First-principles data

Crystal  Case  Functional  Remark  Result
the aqueous cleavage of the Hf-O bond of Hf(OH)3-OSi(OH)3 (a cluster model of a silicate of Hf) by H3PO4  3 further explicit waters, etchant at 1 mol/L, a path on which the metal first binds the new group  ωB97M-V/C-PCM//B3LYP-D4  this method missed its lab check; includes the metal's uptake of water; the metal may hold too few waters; forms with a further bridge, which can be much lower, were left out  ΔG_RC relative to isolated reactants (T = 25 °C) -87.0 kJ mol⁻¹; Gibbs free energy of the first transition state (Hf-O bond formation) relative to the separated reactants at 25 °C -35.2 kJ mol⁻¹; Gibbs free energy at 25 °C of intermediate Int1 (after the metal binds a new ligand other than water, before bond cleavage) referenced to the infinitely separated reactants -100.8 kJ mol⁻¹; ΔG of the second intermediate vs. separated reactants (bond intact, new ligand other than H2O on the metal, 25 °C) -79.6 kJ mol⁻¹; Gibbs free energy of TS3 (Hf-O bond cleavage) relative to the separated reactants at 25 °C -58.3 kJ mol⁻¹; Gibbs free energy of the product complex relative to the separated reactants at 25 °C -72.3 kJ mol⁻¹
bare Co(0001) surface  reaction Mo(MeCp)(CO)2(NO) → Mo(MeCp)(CO)2* + NO* (Mo(MeCp)(CO)2(NO) = dicarbonyl(methylcyclopentadienyl)(nitrosyl)molybdenum), 0.84 nm² cell, gas at 10 Pa  transition-state theory on r²SCAN+rVV10  this method missed its lab check on sticking probabilities; a higher saddle may lie on the way; other bonds change too; with estimated vibrations  log10 of the prefactor of the reaction from the adsorbed state in s⁻¹ at 250 °C 12.8; log10 of the first-order rate constant for reaction of the adsorbed species, in s⁻¹, at 250 °C 7.2